r2SCAN meta-GGA predicts that a (010) slab of wurtzite-derived MgGeN2 (top layer N, then MgGe) has a theoretical surface electronic gap of 2.78 eV.
r2SCAN meta-GGA gives the (101) surface of Sr2CaBN3 [P4/mmm] (ending in half a plane of Ca over Sr) a theoretical surface electronic gap of 0.00 eV.
r²SCAN+U predicts that a (11-1) slab of MnGa2F6 [#15] (top layer F (out of GaF4), then Ga, GaF3 (out of GaF4) and F) has a theoretical surface electronic gap of 3.48 eV.
r²SCAN+rVV10 predicts that the (010) surface of CsBi2Br7 [P-1] (ending in Br over Br and Cs) has a theoretical surface electronic gap of 3.19 eV.
r2SCAN meta-GGA predicts that a (221) slab of La2SnS5 [#55] (top layer LaS, then S) has a theoretical surface electronic gap of 0.20 eV.
r2SCAN meta-GGA predicts that the (110) surface of BaTiO3 [C2221] (ending in BaO (out of Ba2Ti2O2) over 2 O, BaTi2O (out of Ba2Ti2O2) and 4 O) has a theoretical surface electronic gap of 2.51 eV.
r2SCAN meta-GGA predicts that a (001) slab of MgGa2SiAs4 [#121] (top layer a half-occupied layer of Ga, then 2 As) has a theoretical surface electronic gap of 1.19 eV.
r2SCAN meta-GGA predicts that a (21-34) slab of Y3ScO6 [#148] (top layer YO, then YO and O) has a theoretical surface electronic gap of 3.12 eV.
r2SCAN meta-GGA gives a (110) slab of Ba2Sn3O8 [#12] (top layer O, then O and Ba) a theoretical surface electronic gap of 2.53 eV.
r2SCAN meta-GGA gives a (001) slab of Sr2SiO4 [#70] (top layer 2 O, then Sr2Si) a theoretical surface electronic gap of 4.14 eV.
r2SCAN meta-GGA gives the (100) surface of SrTm2S4 [Pnma] (ending in Sr over S) (remark: 4f levels left out) a theoretical surface electronic gap of 2.21 eV.
r2SCAN meta-GGA predicts that a (010) slab of Ba4Sn3O10 [#64] (top layer O, then Ba and Sn) has a theoretical surface electronic gap of 3.57 eV.